Computed values

Fe6PtPdNi4 (P4mm) was studied in HSE06 (remark: doubtful: it includes the strain energy of another functional's geometry), where its energy of formation equals -0.22 eV per atom.
Y3Pt2AgIn3 (P-62m) was studied in r²SCAN, where its energy of formation equals -0.95 eV per atom.
Ba2LaRuS3O3 (Fmm2) was studied in SevenNet-l3i5 (machine-learned potential), where its energy of formation equals -1.78 eV per atom.
CaCuAs (P-6m2) was studied in LDA (remark: doubtful: it includes the strain energy of another functional's geometry), where its energy of formation equals -0.82 eV per atom.
Within r²SCAN, a sheet of AuHS (Aem2) (1-layer slab) (remark: doubtful: it includes the strain energy of another functional's geometry) is found to have an energy of formation of -0.14 eV per atom.
MgTiO3 (P-1) was studied in r2SCAN+D3(BJ), where its energy of formation equals -3.11 eV per atom. In experiments on MgTiO3 (R-3), the formation enthalpy is -1572.6 kJ/mol, or -3.2597 eV/atom (298.15 K, solution calorimetry).
Within PBEsol, Ag2Mn2TiSe6 (P-31m) is found to have an energy of formation of -0.45 eV per atom.
HfMoO4 (I4_1/amd) was studied in HSE06, where its energy of formation equals -2.68 eV per atom.
LaTeO (Cmce) was studied in HSE06 (remark: doubtful: it includes the strain energy of another functional's geometry), where its energy of formation equals -2.55 eV per atom.
Within PET-OMat-S (machine-learned potential), HfTiZr4Ga4 (P4/m) is found to have an energy of formation of -0.51 eV per atom.
Hf2TaSe4Te2 (C2/m) was studied in LDA (remark: doubtful: it includes the strain energy of another functional's geometry), where its energy of formation equals -0.94 eV per atom.
Au2AlGaGe2Se8 (C2) was studied in PBEsol, where its energy of formation equals -0.34 eV per atom.